HSE12s gives the (100) surface of Co2WSi2 (I4/mmm) (7.0 Å film) a density of states within about 0.2 eV of the Fermi energy of 0.374 states/eV per atom.

LDA predicts that the (10-10) surface of Mn2Ge (P63/mmc) (10.7 Å film) has a density of states within about 0.2 eV of the Fermi energy of 1.006 states/eV per atom, a spin polarization near the Fermi level of -13.55 % and a largest local magnetic moment (spin contribution) of 3.874 μ_B.

PBEsol predicts that FeCo3Ge (Cmcm) has a density of states within about 0.2 eV of the Fermi energy of 0.705 states/eV per atom, a spin polarization near the Fermi level of -33.82 % and a largest local magnetic moment (spin contribution) of 2.687 μ_B.

HSEsol gives Hf4AuGeN2 (#187) a density of states within about 0.2 eV of the Fermi energy of 0.293 states/eV per atom.

vdW-DF3-opt1 predicts that the (10-10) RhNi2Te6 surface (#162) (17.5 Å thick layer) has a density of states within about 0.2 eV of the Fermi energy of 0.561 states/eV per atom.

PBEsol predicts that the (11-20) LaRhCuZn surface (#160) (6.4 Å thick layer) has a density of states within about 0.2 eV of the Fermi energy of 0.491 states/eV per atom.

MVS gives the (11-20) surface of CaCu3 (R-3m) (6.2 Å film) (remark: doubtful) a density of states within about 0.2 eV of the Fermi energy of 0.403 states/eV per atom.

rev-vdW-DF2 gives W2B3 (#44) a density of states within about 0.2 eV of the Fermi energy of 0.261 states/eV per atom.

rev-vdW-DF2 predicts that the (101) Ta4GeSi surface (#124) (5.9 Å thick layer) has a density of states within about 0.2 eV of the Fermi energy of 0.930 states/eV per atom.

PBEsol predicts that the (110) surface of Mn2CoAl (P4mm) (6.0 Å film) (remark: doubtful) has a density of states within about 0.2 eV of the Fermi energy of 0.765 states/eV per atom, a spin polarization near the Fermi level of 19.02 % and a largest local magnetic moment (spin contribution) of 2.724 μ_B.

HSE06 predicts that the (10-10) Ca3ZnAl3Sn2 surface (#189) (18.8 Å thick layer) has a density of states within about 0.2 eV of the Fermi energy of 0.336 states/eV per atom.

r2SCAN gives the (110) La2AsTe surface (#123) (15.6 Å thick layer) (remark: doubtful) a density of states within about 0.2 eV of the Fermi energy of 0.426 states/eV per atom.

r2SCAN+rVV10 predicts that the (100) Co2PtNi surface (#139) (7.2 Å thick layer) has a density of states within about 0.2 eV of the Fermi energy of 0.919 states/eV per atom, a spin polarization near the Fermi level of -71.49 % and a largest local magnetic moment (spin contribution) of 2.213 μ_B.

HISS gives the (10-10) HfMo2N3 surface (#182) (4.3 Å thick layer) a density of states within about 0.2 eV of the Fermi energy of 0.361 states/eV per atom.

r2SCAN predicts that Cr8Co (#139) has a density of states within about 0.2 eV of the Fermi energy of 0.786 states/eV per atom, a spin polarization near the Fermi level of 17.96 % and a largest local magnetic moment (spin contribution) of 1.721 μ_B.

MS0 gives the (10-10) NiAl5 surface (#164) (4.9 Å thick layer) (remark: doubtful) a density of states within about 0.2 eV of the Fermi energy of 0.450 states/eV per atom.

r2SCAN predicts that the (110) Pd2AuSn4 surface (#12) (3.7 Å thick layer) has a density of states within about 0.2 eV of the Fermi energy of 0.626 states/eV per atom.

PBEsol predicts that RhPd2In6 (P-3m1) has a density of states within about 0.2 eV of the Fermi energy of 0.430 states/eV per atom.

optPBE-vdW predicts that the (11-20) Ba2PtNi surface (#160) (4.3 Å thick layer) has a density of states within about 0.2 eV of the Fermi energy of 1.216 states/eV per atom and a largest local magnetic moment (spin contribution) of 0.004 μ_B.

r2SCAN+SOC predicts that the (110) RuPdGa2 surface (#225) (6.4 Å thick layer) (remark: doubtful) has a density of states within about 0.2 eV of the Fermi energy of 0.522 states/eV per atom.

r2SCAN+SOC gives the (0001) D019 Ni3In surface (4.2 Å thick layer) a density of states within about 0.2 eV of the Fermi energy of 0.834 states/eV per atom, a largest local magnetic moment (spin contribution) of 0.531 μ_B and a largest absolute orbital contribution to an atom's magnetic moment of 0.030 μ_B.

v2-sregTM gives the (110) Ti2TaIr surface (#123) (4.4 Å thick layer) a density of states within about 0.2 eV of the Fermi energy of 0.987 states/eV per atom.

WC gives the (100) AgF3 surface (#62) (8.6 Å thick layer) a density of states within about 0.2 eV of the Fermi energy of 0.373 states/eV per atom.

SOGGA gives MoAl (#129) a density of states within about 0.2 eV of the Fermi energy of 0.477 states/eV per atom and a mean carrier speed at the Fermi energy of 4.232 10⁵ m/s.

LDA gives FeCo6Ni2 (#71) a density of states within about 0.2 eV of the Fermi energy of 1.204 states/eV per atom, a spin polarization near the Fermi level of -69.23 % and a largest local magnetic moment (spin contribution) of 2.510 μ_B.

HSE06+D3(BJ) gives a sheet of TaBSe (#166) (2 monolayers) a density of states within about 0.2 eV of the Fermi energy of 0.156 states/eV per atom.

HSE06 gives a (10-10) film of Hf2Ni4ZnGa (roughly 10 Å in thickness, outermost Ni sites occupied by Pd) a density of states within about 0.2 eV of the Fermi energy of 0.405 states/eV per atom.

r2SCAN gives the (10-10) ReB2-type WB2 surface (#194) (10.1 Å thick layer) a density of states within about 0.2 eV of the Fermi energy of 0.206 states/eV per atom.

HSE06 predicts that BaAg2GaGe (P4/nmm) (remark: doubtful) has a density of states within about 0.2 eV of the Fermi energy of 0.410 states/eV per atom.

vdW-DF3-opt1 predicts that the (001) surface of Ti2V3C4 (C2/m) (19.0 Å film) has a density of states within about 0.2 eV of the Fermi energy of 0.583 states/eV per atom.

r2SCAN predicts that the (010) ScAg2Zn surface (#63) (10.2 Å thick layer) has a density of states within about 0.2 eV of the Fermi energy of 0.483 states/eV per atom.

r2SCAN gives the (110) VMnGa surface (#107) (12.6 Å thick layer) a density of states within about 0.2 eV of the Fermi energy of 0.688 states/eV per atom.